Simulation summary

r2SCAN+rVV10 gives Ga$_2$Au$_2$YMg [No. 164] an enthalpy of formation of -0.7 eV/atom. Measurements on Pt0.5Ni0.5 (alloy, disordered fcc, Fm-3m) find a band gap of 0 eV (a metal, no gap). HISS gives NiPt [No. 166] a calculated energy gap of 0.0 eV. r²SCAN predicts that CoKCs$_2$H$_6$ [No. 225] has an electron effective mass m* of 1.09 mₑ. r²SCAN gives GaAl$_3$InCuO$_8$ [No. 160] (-1.5% equibiaxial strain in (0001), other strain components zero) a strain energy E$_s$ of 6.390 meV/atom and a mean in-plane stress σ$_∥$ (positive = tensile) of -6.958 GPa.